Calculated properties

Q: What does r2SCAN give for NiCoZrHf (space group Amm2, No. 38) (-2% biaxial strain in the (001) plane)?
A: The computed band-gap energy is 0.00 eV.

Q: What does PBEsol give for PbSnO3 (space group Pnma)?
A: The ρ_calc is 9.213 g/cm3, the avg. NN distance rNN is 2.162 angstrom, the cell parameter a is 5.757 angstrom, the cell length b is 8.127 angstrom, the unit-cell parameter c is 5.761 angstrom and the mean distance between the lead site and the 8 closest atoms is 2.709 angstrom.
When PbSnO3 (phase not stated) is measured, the density is 8.1 g/cm³.

Q: What does r2SCAN give for ordered Cd₀.₂₅Hg₀.₇₅S₀.₅Te₀.₅ (space group Amm2, No. 38)?
A: The mean atomic volume is 30.5 Å³ per atom.

Q: What does rVV10 give for TaPdTe3S (space group P3m1)?
A: The formation energy from the elements is -0.23 eV/atom.

Q: What does HSE06 give for MoTi₃N₄ (space group P6̄m2, No. 187) (remark: without LO-TO splitting)?
A: The top zone-centre optical mode is 607 1/cm.

Task: estimate the SevenNet-l3i5 (machine-learned potential) result for PdRbCsF₄ (space group Pmmm, No. 47).
Answer: mean atomic volume 24.3 Å³ per atom

Q: What does WC give for LaPtGe3 (space group I4mm)?
A: The near-Fermi-level density of states (DOS, window half-width ≈ 0.2 eV) is 0.282 states/eV per atom.

Task: estimate the r2SCAN result for ordered AgZnAl₀.₅Ga₀.₅S₃ (space group P1, No. 1).
Answer: hole effective mass (harmonic mean over directions) 1.190 m0